1. tetragonal GeNiPd in P4/nmm, #129, Ge_Pd^0 center, cell size N_atoms = 24: r²SCAN+rVV10 electronic density of states near the Fermi level (within about 0.4 eV) 0.346 states/eV per atom
2. Au12Cu3Zn in P4/mmm, neutral Cu vacancy (site 2 of 2), 32-atom cell: PBEsol electronic density of states near the Fermi level (within about 0.4 eV) 0.287 states/eV per atom
3. trigonal Co4Pd3 in P3m1, #156, Cd_Pd center (site 1 of 6), 5.56% Cd substitution: BEEF-vdW electronic density of states near the Fermi level (within about 0.4 eV) 1.069 states/eV per atom, spin polarisation of the electronic states near the Fermi level -70.52 %, net μ_spin per cell 47.39 μB, maximum local spin moment 1.961 μB
4. monoclinic Hf3S5Se5Ti2 in Cm, #8: rVV10 electronic density of states near the Fermi level (within about 0.4 eV) 0.259 states/eV per atom
5. rhombohedral Ge3Si10Sn in R3m, #160, Va_Ge^0 center (site 1 of 3), cell size N_atoms = 42: r²SCAN electronic density of states near the Fermi level (within about 0.4 eV) 0.101 states/eV per atom
6. rhombohedral Al3Hf2Ni in R-3m, #166, Va_Ni^0 center, cell size N_atoms = 24: r²SCAN electronic density of states near the Fermi level (within about 0.4 eV) 0.767 states/eV per atom
7. Ir4Zn3Si in I4/mmm: PBEsol electronic density of states near the Fermi level (within about 0.4 eV) 0.317 states/eV per atom
8. hexagonal As2Hf4PSb in P-6m2, #187, Ag_Sb center, 1 in every 4 substituted: HSE06 electronic density of states near the Fermi level (within about 0.4 eV) 0.279 states/eV per atom
9. Ti2Zr2Se7Te in Pm: LDA electronic density of states near the Fermi level (within about 0.4 eV) 0.320 states/eV per atom
10. trigonal C2SiV in P3m1, #156: r²SCAN+D3(BJ) electronic density of states near the Fermi level (within about 0.4 eV) 0.354 states/eV per atom
11. Zr2AgAl in P4/mmm, neutral Al interstitial, 32-atom cell: r²SCAN+D3(BJ)-ATM electronic density of states near the Fermi level (within about 0.4 eV) 0.673 states/eV per atom
12. monoclinic Fe2Ni5 in C2/c, #15: HSE12s electronic density of states near the Fermi level (within about 0.4 eV) 0.304 states/eV per atom, spin polarisation of the electronic states near the Fermi level -31.48 %, maximum local spin moment 3.447 μB
13. cubic Al16Ir7Ti6 in Fm-3m, #225, Au_Ir center (site 1 of 2), 1 in every 7 substituted: HISS electronic density of states near the Fermi level (within about 0.4 eV) 0.262 states/eV per atom
14. rhombohedral Al2N6NbW3 in R3, #146, C_N center (site 3 of 4), 5.56% C substitution: PBEsol (remark: doubtful: the cell isn't fully relaxed) electronic density of states near the Fermi level (within about 0.4 eV) 0.353 states/eV per atom
15. tetragonal AlCu2Ti in P4mm, #99: PBEsol electronic density of states near the Fermi level (within about 0.4 eV) 0.463 states/eV per atom
16. Rh2AgSn4 in R-3m, Fe substituting for Rh, 1 in 8: PBEsol electronic density of states near the Fermi level (within about 0.4 eV) 0.471 states/eV per atom, spin polarisation of the electronic states near the Fermi level -11.55 %, maximum local spin moment 1.452 μB